- Si-decorated Σ9 [1-10] (221) symmetrical tilt GB in CsCl-type RuAl (Si on Al sites), 1.25 solutes per nm² of boundary: LAK + Landauer transport (remark: the same calculation in r2SCAN missed its lab check on pure metals' clean boundaries; may not be converged) solute contribution to the specific grain boundary resistance -0.031 fΩ m², resistance-area product 0.870 fΩ m², mean electron reflectivity 54.5 %, ballistic Landauer conductance per unit area 0.6265 ×10¹⁵ S/m²
- Ru at the Σ5 (210)[001] symmetric tilt grain boundary in fcc Cu, substituting for Cu, 7.0 solute atoms per nm²: LDA + Landauer transport (remark: the same calculation in r2SCAN missed its lab check on pure metals' clean boundaries; what a magnetic solute adds depends strongly on the functional; the functionals differ on the solute's moment; may not be converged; its magnetic state is unsure) solute contribution to the specific grain boundary resistance 0.62 fΩ m², resistance-area product 0.757 fΩ m², mean electron reflectivity 46.8 %, ballistic Landauer conductance per unit area 0.6182 ×10¹⁵ S/m²
- interstitial C at the Σ5 (310)[001] symmetric tilt grain boundary in CsCl-type NiAl, 3.86 solute atoms per nm²: r2SCAN + Landauer transport (remark: this method missed its lab check on pure metals' clean boundaries) solute contribution to the specific grain boundary resistance 0.321 fΩ m², resistance-area product 0.896 fΩ m², mean electron reflectivity 47.3 %, ballistic Landauer conductance per unit area 0.5277 ×10¹⁵ S/m²
- S substituting for Sc at the Σ5 (310)[001] symmetric tilt grain boundary in L12 Al3Sc, 1.89 solute atoms per nm²: LAK + Landauer transport (remark: the same calculation in r2SCAN missed its lab check on pure metals' clean boundaries; may not be converged) solute contribution to the specific grain boundary resistance 0.42 fΩ m², resistance-area product 2.23 fΩ m², mean electron reflectivity 56.2 %, ballistic Landauer conductance per unit area 0.2526 ×10¹⁵ S/m²
- Si at the Σ3 (112)[1-10] symmetric tilt grain boundary (coherent twin) in bcc Mo, substitutional (Mo replaced), solute loading 8.22 atoms per nm²: r2SCAN + Landauer transport (remark: this method missed its lab check on pure metals' clean boundaries; may not be converged) solute contribution to the specific grain boundary resistance 0.62 fΩ m², resistance-area product 1.28 fΩ m², mean electron reflectivity 60.6 %, ballistic Landauer conductance per unit area 0.4729 ×10¹⁵ S/m²
- Mo at a (10-13)[1-210] STGB in hcp Ru, substitutional (Ru replaced), solute loading 4.5 atoms per nm²: PBEsol + Landauer transport (remark: the same calculation in r2SCAN missed its lab check on pure metals' clean boundaries; may not be converged) solute contribution to the specific grain boundary resistance 0.076 fΩ m², resistance-area product 0.396 fΩ m², mean electron reflectivity 40.9 %, ballistic Landauer conductance per unit area 1.033 ×10¹⁵ S/m²
- titanium at a Σ5 coincidence-site-lattice symmetric tilt boundary in fcc Rh, (310) plane and [001] tilt axis, substitutional (Rh replaced), solute loading 4.38 atoms per nm²: PBEsol + Landauer transport (remark: the same calculation in r2SCAN missed its lab check on pure metals' clean boundaries; may not be converged) solute contribution to the specific grain boundary resistance 0.136 fΩ m², resistance-area product 0.679 fΩ m², mean electron reflectivity 61.5 %, ballistic Landauer conductance per unit area 0.9050 ×10¹⁵ S/m²
- θ-CuAl2 (112)[1-10] symmetric tilt grain boundary with Al replacing Cu, 1.21 solutes per nm² of boundary: LAK + Landauer transport (remark: the same calculation in r2SCAN missed its lab check on pure metals' clean boundaries; may include another fault beside the boundary; a lower structure may exist; may not be converged) solute contribution to the specific grain boundary resistance 0.021 fΩ m², resistance-area product 0.634 fΩ m², mean electron reflectivity 38.2 %, ballistic Landauer conductance per unit area 0.6024 ×10¹⁵ S/m²
- Mn substituting for Ti at the (011) twin boundary in C54 TiSi2, 0.88 solute atoms per nm², with a the shortest axis and c the longest: LDA + Landauer transport (remark: the same calculation in r2SCAN missed its lab check on pure metals' clean boundaries; the solute hardly binds there; the solute's site lies off the boundary plane; what a magnetic solute adds depends strongly on the functional; the functionals differ on the solute's moment; may not be converged; its magnetic state is unsure) solute contribution to the specific grain boundary resistance 0.282 fΩ m², resistance-area product 1.08 fΩ m², mean electron reflectivity 39.7 %, ballistic Landauer conductance per unit area 0.3683 ×10¹⁵ S/m²
- S substituting for Si at the (101) twin boundary in MnP-type NiSi, 1.98 solute atoms per nm²: LAK + Landauer transport (remark: the same calculation in r2SCAN missed its lab check on pure metals' clean boundaries; a lower structure may exist; may not be converged) solute contribution to the specific grain boundary resistance -0.15 fΩ m², resistance-area product 1.60 fΩ m², mean electron reflectivity 49.8 %, ballistic Landauer conductance per unit area 0.3107 ×10¹⁵ S/m²
- Ti on the Si site at the Σ11 (113)[1-10] symmetric tilt grain boundary of fluorite-structured CoSi2, 2.13 solutes per nm² of boundary: LAK + Landauer transport (remark: the same calculation in r2SCAN missed its lab check on pure metals' clean boundaries; may not be converged) solute contribution to the specific grain boundary resistance 0.72 fΩ m², resistance-area product 2.79 fΩ m², mean electron reflectivity 68.9 %, ballistic Landauer conductance per unit area 0.2474 ×10¹⁵ S/m²
- Ru substituting for Si at the (112)[1-10] symmetric tilt grain boundary in C11b MoSi2, 1.22 solute atoms per nm²: LAK + Landauer transport (remark: the same calculation in r2SCAN missed its lab check on pure metals' clean boundaries; may not be converged; sensitive to the cell, as the crystal has few channels) solute contribution to the specific grain boundary resistance 31.7 fΩ m², resistance-area product 48.0 fΩ m², mean electron reflectivity 84.8 %, ballistic Landauer conductance per unit area 0.01766 ×10¹⁵ S/m²
- nitrogen at a Σ5 coincidence-site-lattice symmetric tilt boundary in fcc Ir, (310) plane and [001] tilt axis, interstitial, 4.28 solute atoms/nm²: r2SCAN + Landauer transport (remark: this method missed its lab check on pure metals' clean boundaries; the solute changed the boundary's structure; the functionals differ widely on the added resistance; may not be converged) solute contribution to the specific grain boundary resistance -0.018 fΩ m², resistance-area product 0.771 fΩ m², mean electron reflectivity 61.2 %, ballistic Landauer conductance per unit area 0.7930 ×10¹⁵ S/m²
- phosphorus at a Σ7 (321)[-111] symmetrical tilt grain boundary in body-centered cubic tungsten, interstitial, 2.66 solute atoms/nm²: r2SCAN + Landauer transport (remark: this method missed its lab check on pure metals' clean boundaries; may not be converged) solute contribution to the specific grain boundary resistance 0.58 fΩ m², resistance-area product 1.76 fΩ m², mean electron reflectivity 59.3 %, ballistic Landauer conductance per unit area 0.3375 ×10¹⁵ S/m²